We ran r2SCAN+rVV10 on hexafluorobutadiene adsorbed on bare Ti(0001) (molecularly adsorbed at 0.84 per nm²) (remark: the slab's magnetism is unchecked; the slab's magnetism is probably much exaggerated; at best metastable, as a reacted form is lower in r2SCAN+rVV10) and found that its adsorption-induced work function change is -0.45 eV and its absolute value of the Hirshfeld magnetic moment on the adsorbate is 0.29 Bohr magnetons.

We ran ωB97M-V//ωB97X-D3(BJ) on the gas-phase ion-pair formation e⁻ + Al(O)Me → AlMe⁺ + O⁻ + e⁻ (remark: not checked against measurements) and found that its reaction threshold energy from thermochemistry at 0 K is 11.40 eV.

When pinacolborane adsorbed on a-Si3N4 with 4.3 NH2/nm² and 4.3 NH/nm² (A = 1.16 nm², P = 10 Pa) is calculated with transition-state theory on optB88-vdW//r2SCAN+rVV10 (remark: not checked against measurements; one patch of a glass that a learned potential made; the slab has a lower form), the log10 of the equilibrium site occupancy (fraction of sites) by the intact molecule at 250 °C, neglecting reactions is -5.4.

We ran r2SCAN on an In atom (bonded to 6 O; to 5 O without the defect; 3.82 Å from the defect) at an O vacancy holding one H (charge -1; as H on metal; the missing O was bonded to 1 In, 1 Ga and 1 Zn; nearest metals Zn at 1.9 Å, In at 2.2 Å, Ga at 2.4 Å, Ga at 3.0 Å and Ga at 3.4 Å) in a-In–Ga–Zn–O with cation ratio In:Ga:Zn = 2:1:1 (remark: such values missed their lab check, which had only other elements; a learned potential made the glass; metals trap two of the electrons, and in HSE06 such forms are almost never as stable as charge +1; includes a lasting rearrangement of the glass) and found that its ¹¹⁵In NQCC (C_Q) is 258 MHz and its quadrupolar asymmetry parameter ηQ is 0.49.

When an O atom (bonded to 1 In and 3 Zn; 2.77 Å from the defect) at an O vacancy (charge 0; the missing O was bonded to 2 Ga and 3 Zn; nearest metals Zn at 1.7 Å, Ga at 1.7 Å, Ga at 2.3 Å, Zn at 2.4 Å and Zn at 2.5 Å) in reduced-density amorphous InGaZnO4 (ρ = 5.53 g cm⁻³) is calculated with LAK on r2SCAN geometries (remark: such values missed their lab check; a learned potential made the glass), the oxygen-17 quadrupolar coupling C_Q is 1.75 MHz.

We ran optB88-vdW//rev-vdW-DF2 on CO2 adsorbed on Mo(110) (remark: the same calculation in rev-vdW-DF2 missed its lab check) and found that its ΔE_ads (negative for stable adsorption) is -1.54 eV and its formation energy E_f with respect to gaseous H2O, CH4 and H2 is 0.33 eV.

When bis(cyclopentadienyl)dimethylhafnium adsorbed on a full inhibitor layer of (dimethylamino)trimethylsilane (bound by SiMe3(NMe2) + H* → SiC3H9* + C2H7N; 2.8 per nm²) on amorphous SiO2 with 4.1 OH/nm² (1.45 nm² supercell) is calculated with rev-vdW-DF2//r2SCAN+rVV10 (remark: not checked against measurements; one patch of a glass that a learned potential made; the slab has a lower form), the ΔE_ads for the molecularly adsorbed state (negative = stable) is -0.50 eV.

When the gas-phase addition pathway from MoO2I2 + NH3 to Mo(NH2O)(OH)I2 is calculated with CCSD(T)//ωB97X-D3(BJ) (remark: not checked against measurements; part of the path wasn't followed, so the barrier may be higher; its basis overbinds saddles with such heavy atoms, so the barrier is probably too low), the TS enthalpy at 298 K vs. separated reactants (triplet path, step 2 of 2) is 320.1 kJ mol⁻¹.

We ran r2SCAN+rVV10 on CN on the bare copper (111) surface (molecularly adsorbed at 1.14 per nm²) (remark: this method missed its lab check) and found that its binding energy to the surface (negative if bound) is -3.98 eV.

When a C atom (bonded to 3 H and N; one of 2 alike) of intact adsorbed HNMe2 on amorphous Al2O3 bearing 7.2 fluorine atoms per square nanometer (surface concentration Γ = 0.90 nm⁻²) is calculated with r2SCAN+rVV10 (remark: one small patch, and a learned potential made the glass; the surface is metastable, as it has a lower form), the bond distance R(C–H) is 1.09 Å, the bond distance R(C–N) is 1.49 Å and the height along the surface normal, measured from the adsorbate-free slab's topmost heavy atom is 0.7 Å.

We ran PBE0-D3(BJ)//ωB97X-D3(BJ) (ωB97X-V for some structures) on the gas-phase formation of MoO(SiHCl2)Cl3 and HCl from MoOCl4 and SiH2Cl2 by silylation (remark: not checked against measurements) and found that its H(TS) − H(separated reactants) at 298 K on the singlet (S = 0) surface is 113.0 kJ mol⁻¹.

When an interstitial Ga atom in organosilicate glass (SiCOH) with CH3:Si = 1:1 (ensemble mean over amorphous models, lowest-energy site in each) is calculated with r2SCAN (remark: not checked against measurements; the glass is a bond-switching model), the charge-state transition level (+/0) referenced to the VBM is 3.92 eV.

When RP-structured Ca2SnO4 (stress-free, space group Pbca, the ideal Ruddlesden-Popper cell's axes a ≤ b, single domain at 0 K and fixed strain) is calculated with LDA, the static κ along the a axis is 13.2, the static relative permittivity along the b axis is 13.2 and the static k value in the c direction is 11.6.

We ran harmonic transition-state theory on r2SCAN+rVV10//rev-vdW-DF2 on H loss from cyclo[CCHCHCHCHCH]* to the surface, giving cyclo[CCCHCHCHCH]* + H*, on Rh(211) (remark: the same calculation in rev-vdW-DF2 missed its lab check on barriers; the slab's lower magnetic state isn't used) and found that its 200 °C forward rate constant, log10(k/s⁻¹) is 5.8, its 300 °C forward rate constant, log10(k/s⁻¹) is 7.1, its 400 °C forward rate constant, log10(k/s⁻¹) is 8.0 and its 300 °C reverse rate constant per site at unit coverages, log10(k/s⁻¹) is 7.9.

We ran r2SCAN on HSE06 geometries on P on O's site in β-Ga2O3 (C2/m) (charge +2, spin 1/2, on the O site with 3 Ga at a mean 1.91 Å, about C1 symmetry, nucleus: O with 1 P at 1.64 Å and 2 Ga at 1.95 to 2.23 Å, 1.64 Å from the atom with the most spin) (remark: this charge is never the stable one) and found that its electric quadrupole interaction constant eQV_zz/h of O-17 is -5.84 MHz and its net spin within the atom's Voronoi cell is 0.092 electrons.

When the aqueous reaction of water with SiF3-N(SiH3)2 (a model cluster for silicon nitride) that breaks the Si–N bond with the help of H2PO4⁻ (3 extra explicit H2O, [etchant] = 1 M, associative pathway) is calculated with ωB97M-V/C-PCM//B3LYP-D4 (remark: this method missed its lab check), the Gibbs energy change ΔG for forming the prereaction complex from the separated reactants at 25 °C is 32.1 kJ mol⁻¹, the Gibbs free energy of the first transition state (Si-O bond formation and H transfer) relative to the separated reactants at 25 °C is 39.1 kJ mol⁻¹, the Gibbs energy change from the separated reactants to the first intermediate (adduct) at 25 °C is -21.5 kJ mol⁻¹, the relative free energy of TS2 at 25 °C (Si-O bond formation, separated reactants taken as zero) is 1.6 kJ mol⁻¹, the relative free energy at 25 °C of the adduct formed as the second intermediate, with the sum of the isolated reactants set to zero is -14.8 kJ mol⁻¹ and the Gibbs free energy change from the isolated reactants to the third transition state (coupled Si-O cleavage and H transfer) at 25 °C is 16.9 kJ mol⁻¹.